We ran rev-vdW-DF2 on solid Al(CNtBu)(tBu)3 (molecular crystal, space group P21/c, 8 formula units per primitive cell) and found that its ⟨Al–C⟩ is 2.051 Å, its shortest nonbonded H...H distance between molecules is 2.19 Å, its nearest C–H distance between neighboring molecules is 2.84 Å and its shortest nonbonded C...C distance between molecules is 3.68 Å.